Calculated properties

At the ωB97M-V/SMD//B3LYP-D4 level, Si(OSiH₃)₃-OH + NH₄⁺/F⁻ (aqueous Si–O cleavage, SiO₂ cluster model) (3 further explicit waters, etchant at 1 mol/L, its parts already together, associative path) (remark: this method missed its lab check) shows an adduct-intermediate electronic energy measured from the reactants at infinite separation of -55.3 kJ mol⁻¹, a relative electronic energy of transition state 2 (Si-O scission and H transfer, separated reactants as zero) of -0.8 kJ mol⁻¹ and a product complex (PC) electronic energy relative to infinitely separated reactants of -20.7 kJ mol⁻¹.